DFT results

| crystal | symmetry | case | method | EA [eV] |
|---|---|---|---|---|
| NaIrS2 | P-3m1 | (10-10) surface, 9.4 Å film | HSE06 | 4.19 |